Computed values

HfNbO4 in I41md
functional: SevenNet-l3i5 (machine-learned potential)
isotropic shear modulus μ (Hill approximation): 69.16 GPa
VRH-averaged elastic modulus E: 187.2 GPa
elastic stiffness coefficient c11: 398.0 GPa
elastic stiffness coefficient c12: 52.54 GPa
elastic stiffness coefficient c13: 166.2 GPa
elastic stiffness coefficient c33: 359.7 GPa

Co6WTa in P4/mmm, under uniaxial strain of -2.4% in the [110] direction
functional: DFT (PBEsol)
remark: doubtful
magnetic moment: 0.00 μ_B/atom

TiGeO4 in Cmmm
functional: DFT (PBEsol)
remark: doubtful
static dielectric constant κ: 65.2

YLaTe6, sheet, both in-plane lattice constants changed by +3%
functional: DFT (PBEsol)
⟨d_NN⟩: 3.176 Å
height difference Δz between the highest and lowest atoms: 9.025 Å
shortest Y–neighbor distance in the first coordination shell: 3.156 Å
longest Y bond length in the first coordination shell: 3.279 Å